Relaxed structures from a DFT study of an adatom of H on free-standing monolayer WSe2 (2H) under 2% biaxial compression

They can include metastable forms and reference structures, such as a clean host or a free molecule. Learned potentials proposed many of the starting structures, and made any amorphous part.

A slab (HSe72W36, charge +2, net moment 1 μB), relaxed in r2SCAN+rVV10:
109
Lattice="19.3992 0 0 -9.6996 16.8002 0 0 0 19" pbc="T T F"
Se 6.459 1.867 7.737
Se 9.699 1.869 7.729
Se 12.937 1.866 7.737
Se 4.848 4.663 7.74
Se 8.082 4.664 7.728
Se 11.313 4.665 7.729
Se 14.549 4.662 7.739
Se -3.237 7.462 7.731
Se -0.001 7.459 7.739
Se 3.234 7.461 7.731
Se 6.464 7.465 7.727
Se 9.698 7.467 7.725
Se 12.932 7.463 7.727
Se -4.852 10.268 7.728
Se -1.617 10.263 7.727
Se 1.615 10.264 7.728
Se 4.851 10.268 7.729
Se 8.085 10.268 7.734
Se 11.31 10.268 7.732
Se -6.471 13.069 7.746
Se -3.239 13.068 7.731
Se 0 13.069 7.727
Se 3.237 13.067 7.733
Se 6.469 13.071 7.746
Se 9.699 13.076 7.75
Se -4.856 15.872 7.748
Se -1.619 15.867 7.732
Se 1.616 15.868 7.732
Se 4.854 15.872 7.747
Se -0.001 1.865 7.797
Se 3.226 1.862 7.762
Se 16.17 1.863 7.763
Se -1.617 4.655 7.752
Se 1.613 4.655 7.753
Se -8.094 15.873 7.789
Se 8.091 15.873 7.79
W 6.471 0.003 9.429
W 9.697 0.004 9.421
W 12.927 0 9.43
W 4.851 2.801 9.44
W 8.08 2.799 9.422
W 11.316 2.8 9.422
W 14.543 2.802 9.44
W -0.003 5.599 9.439
W 3.234 5.602 9.432
W 6.471 5.601 9.422
W 9.697 5.603 9.418
W 12.927 5.599 9.422
W 16.162 5.602 9.431
W -1.622 8.398 9.422
W 1.621 8.399 9.422
W 4.849 8.401 9.42
W 8.081 8.395 9.419
W 11.316 8.397 9.419
W 14.545 8.401 9.419
W -3.232 11.198 9.419
W -0.002 11.202 9.418
W 3.231 11.196 9.42
W 6.466 11.194 9.426
W 9.698 11.202 9.431
W 12.931 11.191 9.424
W -4.847 14.001 9.433
W -1.619 13.996 9.42
W 1.617 13.998 9.421
W 4.844 14.003 9.433
W -0.001 0.007 9.5
W 3.242 0.001 9.458
W 16.154 0.001 9.459
W 1.632 2.807 9.466
W 17.766 2.808 9.466
W 8.081 13.984 9.453
W 11.317 13.986 9.452
Se 6.476 1.868 11.123
Se 9.699 1.868 11.113
Se 12.92 1.867 11.123
Se -1.633 4.698 11.14
Se 1.628 4.698 11.14
Se 4.859 4.676 11.121
Se 8.086 4.667 11.112
Se 11.31 4.668 11.112
Se 14.538 4.676 11.121
Se -3.241 7.475 11.115
Se -0.001 7.478 11.116
Se 3.237 7.474 11.116
Se 6.465 7.467 11.112
Se 9.699 7.466 11.111
Se 12.93 7.466 11.111
Se -4.847 10.263 11.112
Se -1.616 10.267 11.11
Se 1.613 10.267 11.11
Se 4.846 10.263 11.113
Se 8.081 10.256 11.115
Se 11.315 10.257 11.116
Se -6.45 13.044 11.126
Se 6.448 13.046 11.128
Se 9.699 13.047 11.143
Se -3.228 13.06 11.116
Se -0.001 13.066 11.11
Se 3.225 13.06 11.115
Se -4.824 15.861 11.132
Se -1.61 15.863 11.113
Se 1.607 15.864 11.114
Se 4.823 15.862 11.134
Se 3.256 1.871 11.151
Se 16.14 1.872 11.15
Se -0.002 2.026 11.211
Se -8.01 15.815 11.162
Se 8.009 15.816 11.161
H 0.003 0.286 11.275

A slab (HSe72W36, charge +1), relaxed in r2SCAN+rVV10:
109
Lattice="19.3992 0 0 -9.6996 16.8002 0 0 0 19" pbc="T T F"
Se 6.464 1.868 7.741
Se 9.701 1.868 7.732
Se 12.937 1.868 7.741
Se 4.85 4.662 7.741
Se 8.084 4.666 7.73
Se 11.317 4.666 7.731
Se 14.551 4.662 7.741
Se -3.233 7.463 7.734
Se 0.001 7.459 7.74
Se 3.235 7.463 7.733
Se 6.468 7.465 7.729
Se 9.7 7.466 7.728
Se 12.933 7.465 7.73
Se -4.851 10.267 7.731
Se -1.616 10.265 7.73
Se 1.618 10.265 7.73
Se 4.852 10.267 7.731
Se 8.086 10.268 7.734
Se 11.315 10.268 7.735
Se -6.469 13.07 7.746
Se -3.236 13.069 7.735
Se 0.001 13.068 7.73
Se 3.237 13.069 7.735
Se 6.471 13.07 7.746
Se -1.617 15.869 7.734
Se 1.619 15.869 7.734
Se 0.001 1.866 7.799
Se 3.228 1.864 7.764
Se 16.173 1.864 7.765
Se -1.616 4.658 7.757
Se 1.618 4.658 7.757
Se 9.7 13.073 7.753
Se -8.09 15.874 7.791
Se -4.853 15.871 7.75
Se 4.855 15.871 7.75
Se 8.091 15.874 7.791
W 6.472 0.002 9.431
W 9.7 0.002 9.422
W 12.929 0.002 9.431
W 4.854 2.802 9.441
W 8.086 2.802 9.424
W 11.315 2.802 9.424
W 14.547 2.802 9.441
W 0.001 5.602 9.441
W 3.241 5.604 9.432
W 6.47 5.601 9.423
W 9.7 5.6 9.419
W 12.931 5.601 9.423
W 16.16 5.604 9.432
W -4.851 8.4 9.42
W -1.617 8.4 9.423
W 1.619 8.4 9.423
W 4.853 8.4 9.42
W 8.085 8.398 9.42
W 11.316 8.398 9.42
W -6.465 11.195 9.426
W -3.233 11.199 9.421
W 0.001 11.2 9.419
W 3.234 11.199 9.421
W 6.467 11.195 9.426
W 9.7 11.197 9.432
W -4.846 13.999 9.434
W -1.615 14 9.422
W 1.617 14 9.422
W 4.848 13.999 9.434
W 0.001 0.007 9.499
W 3.247 0.004 9.459
W 16.154 0.004 9.459
W 1.632 2.808 9.467
W 17.769 2.808 9.467
W 8.082 13.985 9.452
W 11.319 13.986 9.452
Se 6.48 1.869 11.121
Se 9.7 1.867 11.113
Se 12.921 1.869 11.121
Se -1.631 4.701 11.138
Se 1.633 4.701 11.138
Se 4.862 4.676 11.122
Se 8.088 4.669 11.112
Se 11.313 4.669 11.112
Se 14.539 4.676 11.122
Se -3.237 7.477 11.115
Se 0.001 7.479 11.118
Se 3.239 7.477 11.115
Se 6.47 7.468 11.111
Se 9.7 7.465 11.11
Se 12.931 7.468 11.111
Se -4.846 10.262 11.112
Se -1.615 10.268 11.11
Se 1.617 10.268 11.11
Se 4.848 10.262 11.112
Se 8.082 10.257 11.115
Se 11.319 10.257 11.115
Se -6.449 13.045 11.128
Se 6.451 13.045 11.128
Se 9.7 13.045 11.139
Se -3.224 13.061 11.115
Se 0.001 13.065 11.11
Se 3.226 13.061 11.115
Se -4.822 15.86 11.132
Se -1.609 15.865 11.115
Se 1.61 15.865 11.115
Se 4.824 15.86 11.132
Se 3.258 1.873 11.151
Se 16.143 1.873 11.151
Se 0.001 2.027 11.211
Se -8.008 15.817 11.159
Se 8.01 15.816 11.159
H -0.003 0.293 11.272

A slab (HSe72W36, charge +1), relaxed in r2SCAN+rVV10:
109
Lattice="19.3992 0 0 -9.6996 16.8002 0 0 0 19" pbc="T T F"
Se 6.464 1.871 7.742
Se 9.7 1.871 7.731
Se 12.937 1.871 7.736
Se -1.614 4.664 7.748
Se 4.851 4.665 7.741
Se 8.084 4.67 7.731
Se 11.317 4.67 7.729
Se 14.551 4.667 7.736
Se -3.233 7.468 7.732
Se 0.001 7.465 7.736
Se 3.235 7.467 7.734
Se 6.469 7.469 7.732
Se 9.701 7.47 7.731
Se 12.932 7.47 7.731
Se -4.852 10.271 7.735
Se -1.617 10.27 7.731
Se 1.618 10.269 7.731
Se 4.854 10.27 7.734
Se 8.088 10.272 7.741
Se 11.314 10.272 7.741
Se -3.239 13.074 7.741
Se 0 13.071 7.731
Se 3.238 13.071 7.736
Se -1.618 15.872 7.735
Se 1.619 15.871 7.732
Se 4.856 15.871 7.748
Se 0.004 1.859 7.792
Se 3.23 1.866 7.765
Se 16.173 1.866 7.755
Se 1.619 4.664 7.751
Se -6.474 13.075 7.758
Se 6.473 13.072 7.751
Se 9.702 13.076 7.764
Se -8.082 15.871 7.798
Se -4.856 15.875 7.757
Se 8.094 15.873 7.792
W 6.475 0.007 9.433
W 9.702 0.005 9.421
W 12.93 0.005 9.427
W 4.854 2.805 9.441
W 8.087 2.805 9.424
W 11.316 2.805 9.421
W 14.549 2.804 9.433
W -3.236 5.606 9.427
W 0.002 5.605 9.435
W 3.239 5.606 9.431
W 6.471 5.604 9.424
W 9.701 5.603 9.42
W 12.932 5.603 9.421
W -4.85 8.402 9.421
W -1.617 8.403 9.422
W 1.619 8.404 9.423
W 4.852 8.402 9.423
W 8.085 8.4 9.424
W 11.317 8.4 9.424
W -6.465 11.195 9.433
W -3.233 11.202 9.424
W 0.001 11.203 9.42
W 3.234 11.202 9.423
W 6.467 11.198 9.431
W 9.701 11.2 9.441
W -4.848 14.003 9.442
W -1.615 14.004 9.424
W 1.617 14.004 9.422
W 4.849 14.002 9.435
W 0.008 0 9.499
W 3.248 0.012 9.467
W 16.154 0.008 9.454
W 1.628 2.811 9.459
W 17.773 2.811 9.454
W 8.082 13.99 9.459
W 11.315 13.987 9.467
Se 6.481 1.875 11.123
Se 9.703 1.871 11.112
Se 12.925 1.873 11.117
Se 16.149 1.88 11.141
Se -1.625 4.694 11.129
Se 1.626 4.696 11.133
Se 4.859 4.68 11.122
Se 8.088 4.672 11.113
Se 11.316 4.671 11.111
Se 14.544 4.676 11.117
Se -3.234 7.475 11.113
Se 0.001 7.479 11.116
Se 3.236 7.477 11.115
Se 6.468 7.469 11.114
Se 9.701 7.465 11.113
Se 12.934 7.467 11.112
Se -4.843 10.261 11.116
Se -1.614 10.27 11.111
Se 1.616 10.271 11.111
Se 4.846 10.265 11.115
Se 8.08 10.258 11.121
Se 11.32 10.256 11.123
Se -6.445 13.04 11.139
Se -3.222 13.064 11.119
Se 0.002 13.068 11.112
Se 3.226 13.065 11.116
Se 6.449 13.05 11.132
Se -4.812 15.867 11.139
Se -1.605 15.869 11.116
Se 1.613 15.869 11.113
Se 4.825 15.866 11.129
Se 3.252 1.887 11.151
Se -0.005 1.959 11.161
Se 9.694 13.045 11.152
Se -7.945 15.791 11.21
Se 8.005 15.83 11.16
H -9.448 16.667 11.271

A slab (HSe72W36, charge +1), relaxed in r2SCAN+rVV10:
109
Lattice="19.3992 0 0 -9.6996 16.8002 0 0 0 19" pbc="T T F"
Se 0.007 1.874 7.145
Se 3.235 1.868 7.15
Se 6.467 1.868 7.138
Se 9.7 1.869 7.137
Se 12.933 1.868 7.147
Se 16.162 1.875 7.143
Se -1.616 4.663 7.149
Se 1.62 4.667 7.142
Se 4.851 4.666 7.137
Se 8.083 4.667 7.136
Se 11.315 4.667 7.137
Se 14.546 4.668 7.141
Se -3.233 7.465 7.137
Se 0 7.465 7.137
Se 3.234 7.466 7.137
Se 6.467 7.465 7.136
Se 9.699 7.465 7.136
Se 12.932 7.466 7.137
Se -4.85 10.267 7.137
Se -1.616 10.267 7.137
Se 1.617 10.267 7.136
Se 4.85 10.263 7.139
Se 8.084 10.265 7.146
Se 11.317 10.263 7.14
Se -6.467 13.069 7.149
Se -3.233 13.068 7.138
Se 0.001 13.068 7.137
Se 3.235 13.069 7.146
Se 6.462 13.057 7.14
Se 9.707 13.056 7.141
Se -8.071 15.867 7.145
Se -4.846 15.87 7.143
Se -1.616 15.869 7.138
Se 1.614 15.87 7.14
Se 4.841 15.868 7.142
Se 8.085 15.866 7.217
W 6.47 0.004 8.83
W 9.698 0.004 8.829
W 16.103 0.036 8.847
W 1.619 2.808 8.84
W 4.855 2.803 8.832
W 8.084 2.801 8.827
W 11.312 2.803 8.83
W 14.549 2.808 8.838
W 17.783 2.794 8.842
W 0.004 5.602 8.832
W 3.237 5.601 8.829
W 6.467 5.6 8.826
W 9.7 5.6 8.826
W 12.929 5.601 8.828
W 16.162 5.602 8.831
W -4.849 8.4 8.827
W -1.616 8.399 8.826
W 1.617 8.4 8.826
W 4.852 8.397 8.827
W 8.083 8.394 8.829
W 11.315 8.397 8.828
W -3.233 11.201 8.827
W 0.001 11.201 8.826
W 3.234 11.196 8.829
W 6.46 11.195 8.836
W 9.707 11.194 8.837
W 12.933 11.195 8.831
W 8.085 13.925 8.846
W -4.845 14.003 8.833
W -1.616 14.001 8.828
W 1.613 14.004 8.83
W 4.855 14.003 8.839
W 11.312 14.002 8.842
W -6.458 16.798 8.841
W 3.227 16.797 8.837
W 0.065 0.035 8.85
Se 8.082 15.862 10.385
Se 0.011 1.896 10.545
Se 3.245 1.873 10.526
Se 6.471 1.869 10.521
Se 9.697 1.869 10.52
Se 12.924 1.872 10.523
Se 16.155 1.895 10.543
Se -1.617 4.675 10.521
Se 1.623 4.679 10.525
Se 4.854 4.67 10.52
Se 8.084 4.667 10.516
Se 11.313 4.669 10.519
Se 14.543 4.678 10.524
Se -3.233 7.47 10.518
Se 0 7.47 10.518
Se 3.233 7.468 10.517
Se 6.466 7.463 10.518
Se 9.7 7.463 10.519
Se 12.933 7.467 10.517
Se -4.846 10.265 10.519
Se -1.616 10.267 10.515
Se 1.614 10.266 10.517
Se 4.843 10.257 10.522
Se 8.083 10.255 10.522
Se 11.323 10.255 10.523
Se 6.447 13.042 10.54
Se 9.719 13.041 10.542
Se -6.458 13.062 10.521
Se -3.229 13.065 10.519
Se -0.002 13.066 10.518
Se 3.227 13.063 10.519
Se -8.05 15.86 10.545
Se -4.835 15.867 10.525
Se -1.615 15.867 10.518
Se 1.605 15.867 10.523
Se 4.82 15.861 10.541
H 8.073 15.851 11.864

A slab (HSe72W36, net moment 1 μB), relaxed in r2SCAN+rVV10:
109
Lattice="19.3992 0 0 -9.6996 16.8002 0 0 0 19" pbc="T T F"
Se 3.229 1.865 7.242
Se 6.461 1.867 7.231
Se 9.695 1.867 7.221
Se 12.93 1.868 7.215
Se 16.167 1.882 7.203
Se -1.611 4.66 7.238
Se 1.615 4.66 7.245
Se 4.847 4.667 7.236
Se 8.079 4.669 7.228
Se 11.314 4.671 7.221
Se 14.55 4.674 7.22
Se -3.23 7.467 7.23
Se 0.003 7.464 7.238
Se 3.234 7.466 7.24
Se 6.465 7.469 7.236
Se 9.697 7.471 7.231
Se 12.933 7.471 7.227
Se -4.851 10.27 7.235
Se -1.615 10.266 7.234
Se 1.62 10.266 7.238
Se 4.855 10.271 7.245
Se 8.082 10.271 7.242
Se 11.315 10.271 7.236
Se -6.474 13.071 7.244
Se -3.236 13.066 7.234
Se 0.001 13.064 7.23
Se 3.242 13.065 7.238
Se -4.854 15.865 7.236
Se -1.62 15.865 7.227
Se 1.61 15.863 7.22
Se 4.837 15.859 7.203
Se 0.004 1.847 7.26
Se 6.485 13.073 7.26
Se 9.691 13.077 7.266
Se -8.096 15.868 7.266
Se 8.093 15.861 7.264
W 3.241 0.002 8.932
W 6.468 -0.001 8.92
W 9.699 0.001 8.912
W 12.929 -0.002 8.903
W 16.138 0.017 8.865
W 1.618 2.796 8.939
W 4.85 2.8 8.926
W 8.083 2.8 8.915
W 11.314 2.801 8.906
W 14.549 2.804 8.903
W 17.78 2.788 8.927
W 0 5.599 8.929
W 3.233 5.599 8.929
W 6.467 5.6 8.923
W 9.699 5.6 8.915
W 12.932 5.6 8.912
W 16.164 5.599 8.917
W -4.849 8.399 8.919
W -1.616 8.399 8.923
W 1.617 8.4 8.928
W 4.851 8.4 8.929
W 8.083 8.4 8.926
W 11.318 8.4 8.92
W -6.466 11.2 8.928
W -3.232 11.199 8.923
W 0.001 11.2 8.923
W 3.234 11.201 8.929
W 6.47 11.201 8.939
W 9.702 11.192 8.932
W -8.079 13.998 8.949
W -4.849 14 8.928
W -1.615 14 8.919
W 1.617 14.003 8.917
W 4.858 14.008 8.927
W 8.088 14.012 8.975
W 9.692 16.789 8.976
Se -0.004 1.881 10.636
Se 3.241 1.868 10.624
Se 6.472 1.867 10.609
Se 9.703 1.868 10.6
Se 12.931 1.867 10.59
Se 16.154 1.852 10.594
Se -1.624 4.663 10.611
Se 1.617 4.67 10.621
Se 4.853 4.667 10.615
Se 8.087 4.665 10.606
Se 11.317 4.663 10.6
Se 14.546 4.662 10.601
Se -3.234 7.463 10.609
Se -0.002 7.467 10.617
Se 3.233 7.467 10.617
Se 6.468 7.464 10.615
Se 9.703 7.462 10.609
Se 12.934 7.461 10.606
Se -4.846 10.262 10.612
Se -1.615 10.266 10.612
Se 1.615 10.268 10.617
Se 4.847 10.265 10.621
Se 8.086 10.259 10.624
Se 11.322 10.257 10.617
Se 9.712 13.044 10.635
Se -6.455 13.06 10.627
Se -3.227 13.066 10.612
Se 0.003 13.07 10.608
Se 3.233 13.075 10.611
Se 6.453 13.063 10.636
Se -8.057 15.867 10.635
Se -4.839 15.866 10.617
Se -1.611 15.868 10.606
Se 1.619 15.872 10.601
Se 4.857 15.884 10.594
Se 8.138 15.835 10.759
H 9.185 15.23 11.797

A slab (HSe72W36, net moment 1 μB), relaxed in r2SCAN+rVV10:
109
Lattice="19.3992 0 0 -9.6996 16.8002 0 0 0 19" pbc="T T F"
Se 6.464 7.453 7.646
Se 9.7 7.453 7.642
Se 12.937 7.453 7.646
Se -4.845 10.257 7.641
Se -1.614 10.259 7.648
Se 1.615 10.259 7.648
Se 4.846 10.257 7.641
Se 8.082 10.254 7.633
Se 11.319 10.254 7.634
Se -6.458 13.057 7.637
Se -3.231 13.066 7.646
Se 0.001 13.065 7.649
Se 3.232 13.066 7.646
Se 6.459 13.057 7.637
Se 9.7 13.058 7.635
Se -8.066 15.853 7.636
Se 8.068 15.852 7.636
Se 0.001 1.866 7.739
Se 3.208 1.877 7.7
Se 6.455 1.864 7.669
Se 9.7 1.862 7.66
Se 12.946 1.864 7.669
Se 16.193 1.877 7.7
Se -1.607 4.643 7.699
Se 1.608 4.643 7.699
Se 4.843 4.653 7.669
Se 8.081 4.656 7.655
Se 11.32 4.656 7.655
Se 14.558 4.653 7.669
Se 0.001 7.449 7.668
Se -3.228 7.454 7.655
Se 3.229 7.454 7.655
Se -4.856 15.876 7.667
Se -1.617 15.867 7.656
Se 1.619 15.867 7.656
Se 4.858 15.876 7.667
W 8.083 2.795 9.35
W 11.318 2.795 9.35
W 6.468 5.594 9.345
W 9.7 5.593 9.339
W 12.933 5.594 9.346
W -1.617 8.398 9.345
W 1.619 8.398 9.345
W 4.851 8.395 9.335
W 8.084 8.392 9.328
W 11.317 8.392 9.328
W 14.55 8.395 9.335
W -3.232 11.196 9.333
W 0.001 11.197 9.336
W 3.234 11.196 9.333
W 6.467 11.19 9.326
W 9.7 11.187 9.321
W 12.933 11.19 9.326
W -4.85 13.992 9.336
W -1.616 13.997 9.339
W 1.618 13.997 9.339
W 4.851 13.991 9.336
W 8.077 13.982 9.325
W 11.324 13.982 9.325
W 9.7 16.738 9.309
W 0.001 16.794 9.347
W -1.61 2.807 9.429
W 1.612 2.807 9.429
W 4.847 2.797 9.37
W 14.554 2.797 9.37
W 0.001 5.602 9.381
W 3.238 5.603 9.359
W 16.162 5.603 9.359
W -6.478 16.798 9.363
W -3.23 16.795 9.352
W 3.231 16.795 9.352
W 6.479 16.798 9.363
Se 6.474 1.859 11.046
Se 9.7 1.861 11.037
Se 12.927 1.859 11.046
Se 4.86 4.671 11.049
Se 8.087 4.665 11.034
Se 11.314 4.665 11.034
Se 14.541 4.671 11.049
Se -3.24 7.479 11.037
Se 0.001 7.487 11.047
Se 3.241 7.479 11.037
Se 6.471 7.468 11.025
Se 9.7 7.465 11.021
Se 12.93 7.468 11.025
Se -4.852 10.264 11.02
Se -1.618 10.27 11.027
Se 1.62 10.27 11.027
Se 4.854 10.264 11.02
Se 8.086 10.259 11.015
Se 11.315 10.259 11.015
Se -6.465 13.05 11.02
Se 6.467 13.05 11.02
Se 9.7 13.048 11.009
Se -3.234 13.06 11.025
Se 0.001 13.062 11.027
Se 3.235 13.06 11.025
Se -8.07 15.826 11.034
Se 8.072 15.826 11.034
Se -4.848 15.852 11.035
Se -1.613 15.856 11.037
Se 1.615 15.856 11.037
Se 4.849 15.852 11.035
Se 3.249 1.852 11.076
Se 16.152 1.852 11.076
Se -1.637 4.714 11.081
Se 1.639 4.714 11.081
H 0.001 0.664 11.163
Se 0.001 2.2 11.367

A slab (HSe72W36, charge +1), relaxed in HSE06:
109
Lattice="19.3288 0 0 -9.6644 16.7392 0 0 0 19" pbc="T T F"
Se 6.439 1.861 7.739
Se 9.665 1.861 7.73
Se 12.89 1.861 7.74
Se 4.832 4.645 7.739
Se 8.054 4.649 7.728
Se 11.276 4.649 7.729
Se 14.497 4.645 7.739
Se -3.222 7.436 7.732
Se 0 7.431 7.738
Se 3.222 7.436 7.732
Se 6.444 7.438 7.728
Se 9.665 7.439 7.726
Se 12.885 7.438 7.728
Se -4.834 10.23 7.729
Se -1.611 10.227 7.729
Se 1.611 10.227 7.729
Se 4.834 10.23 7.729
Se 8.056 10.232 7.733
Se 11.273 10.231 7.733
Se -6.447 13.023 7.745
Se -3.224 13.021 7.734
Se 0 13.02 7.729
Se 3.225 13.022 7.734
Se 6.447 13.023 7.745
Se -4.837 15.813 7.749
Se -1.612 15.811 7.732
Se 1.613 15.811 7.732
Se 4.837 15.813 7.749
Se 0 1.858 7.798
Se 3.216 1.857 7.763
Se 16.113 1.857 7.764
Se -1.611 4.64 7.755
Se 1.611 4.64 7.755
Se 9.665 13.026 7.752
Se -8.063 15.817 7.791
Se 8.063 15.817 7.791
W 6.448 0.001 9.425
W 9.665 0.001 9.417
W 12.881 0.001 9.426
W 4.835 2.791 9.435
W 8.056 2.792 9.418
W 11.273 2.792 9.418
W 14.494 2.791 9.436
W 0 5.58 9.436
W 3.228 5.584 9.427
W 6.446 5.58 9.417
W 9.665 5.58 9.413
W 12.883 5.58 9.417
W 16.101 5.584 9.427
W -4.834 8.369 9.415
W -1.612 8.369 9.418
W 1.612 8.369 9.418
W 4.834 8.369 9.415
W 8.055 8.368 9.414
W 11.274 8.368 9.414
W -3.221 11.158 9.415
W 0 11.159 9.414
W 3.222 11.158 9.415
W 6.443 11.155 9.42
W 9.665 11.157 9.426
W 12.887 11.155 9.42
W -4.829 13.948 9.429
W -1.61 13.949 9.417
W 1.61 13.949 9.417
W 4.83 13.948 9.429
W 8.052 13.936 9.448
W 11.278 13.936 9.448
W 0 0.007 9.497
W 3.234 0.003 9.454
W 16.096 0.003 9.455
W 1.626 2.797 9.462
W 17.704 2.797 9.462
Se 3.247 1.866 11.142
Se 6.456 1.862 11.112
Se 9.665 1.86 11.104
Se 12.873 1.862 11.112
Se 16.082 1.866 11.142
Se -1.627 4.684 11.13
Se 1.627 4.684 11.13
Se 4.843 4.659 11.113
Se 8.058 4.652 11.103
Se 11.271 4.652 11.103
Se 14.486 4.659 11.113
Se -3.226 7.45 11.106
Se 3.226 7.449 11.106
Se 6.446 7.441 11.101
Se 9.665 7.438 11.1
Se 12.884 7.441 11.101
Se 0 7.452 11.109
Se -4.829 10.225 11.103
Se -1.61 10.231 11.101
Se 1.61 10.231 11.101
Se 4.829 10.225 11.103
Se 8.052 10.22 11.106
Se 11.277 10.22 11.106
Se -6.426 12.998 11.119
Se -3.213 13.014 11.106
Se 0 13.017 11.101
Se 3.214 13.013 11.106
Se 6.427 12.998 11.119
Se 9.665 12.998 11.131
Se -7.981 15.759 11.15
Se -4.805 15.802 11.123
Se -1.603 15.807 11.106
Se 1.604 15.807 11.106
Se 4.806 15.802 11.123
Se 0 2.026 11.205
Se 7.981 15.759 11.151
H -0.005 0.313 11.274

A slab (HSe72W36, charge +1), relaxed in HSE06:
109
Lattice="19.3288 0 0 -9.6644 16.7392 0 0 0 19" pbc="T T F"
Se 0.006 1.869 7.15
Se 6.444 1.861 7.143
Se 9.664 1.86 7.144
Se 16.101 1.869 7.15
Se 4.834 4.65 7.144
Se 8.054 4.65 7.144
Se 11.274 4.649 7.144
Se 1.614 4.652 7.148
Se 14.493 4.652 7.148
Se -3.221 7.439 7.145
Se 0.001 7.439 7.145
Se 3.223 7.439 7.146
Se 6.444 7.439 7.145
Se 9.664 7.438 7.145
Se 12.885 7.439 7.146
Se -4.833 10.229 7.145
Se -1.61 10.229 7.145
Se 1.612 10.229 7.146
Se 4.832 10.225 7.15
Se 11.276 10.225 7.149
Se -3.221 13.019 7.145
Se 0.001 13.019 7.145
Se -8.043 15.809 7.149
Se -4.828 15.81 7.147
Se -1.61 15.809 7.145
Se 1.607 15.81 7.148
Se 3.223 1.86 7.154
Se 12.885 1.86 7.155
Se -1.61 4.647 7.155
Se 8.054 10.228 7.157
Se -6.445 13.02 7.156
Se 3.224 13.019 7.157
Se 6.438 13.009 7.152
Se 9.669 13.009 7.151
Se 4.821 15.808 7.15
Se 8.054 15.809 7.223
W 6.446 0.002 8.831
W 9.662 0.002 8.832
W 16.044 0.036 8.85
W 1.612 2.798 8.84
W 4.837 2.792 8.833
W 8.054 2.79 8.83
W 11.271 2.792 8.834
W 14.495 2.798 8.841
W 17.718 2.785 8.844
W 0.005 5.582 8.835
W 3.225 5.58 8.832
W 6.444 5.579 8.831
W 9.664 5.579 8.831
W 12.883 5.58 8.833
W 16.103 5.582 8.835
W -4.832 8.369 8.832
W -1.61 8.368 8.831
W 1.611 8.369 8.832
W 4.834 8.366 8.834
W 8.054 8.364 8.835
W 11.275 8.366 8.833
W -3.222 11.159 8.831
W 0.001 11.159 8.832
W 3.222 11.154 8.837
W 6.436 11.154 8.843
W 9.672 11.154 8.842
W 12.886 11.154 8.835
W -1.611 13.948 8.831
W -4.828 13.951 8.834
W 1.607 13.951 8.836
W 4.836 13.951 8.846
W 11.271 13.952 8.844
W -6.434 16.735 8.84
W 3.213 16.735 8.842
W 0.063 0.036 8.85
W 8.054 13.877 8.851
Se 8.053 15.809 10.383
Se 0.012 1.891 10.541
Se 3.232 1.865 10.521
Se 6.447 1.861 10.519
Se 9.661 1.861 10.519
Se 12.876 1.865 10.523
Se 16.095 1.89 10.541
Se 8.054 4.649 10.517
Se -1.611 4.659 10.52
Se 1.617 4.661 10.523
Se 4.836 4.651 10.519
Se 11.272 4.651 10.52
Se 14.491 4.661 10.524
Se -3.221 7.443 10.519
Se 0 7.442 10.52
Se 3.221 7.439 10.519
Se 6.443 7.434 10.521
Se 9.665 7.435 10.52
Se 12.887 7.439 10.519
Se -4.829 10.227 10.52
Se -1.611 10.229 10.517
Se 1.608 10.227 10.52
Se 4.825 10.217 10.525
Se 8.054 10.218 10.524
Se 11.283 10.218 10.525
Se -6.435 13.015 10.52
Se -3.219 13.017 10.519
Se -0.003 13.017 10.52
Se 3.213 13.014 10.522
Se 6.423 12.994 10.542
Se 9.685 12.995 10.542
Se -8.021 15.804 10.541
Se -4.818 15.808 10.523
Se -1.611 15.808 10.518
Se 1.597 15.808 10.524
Se 4.801 15.804 10.542
H 8.047 15.803 11.857
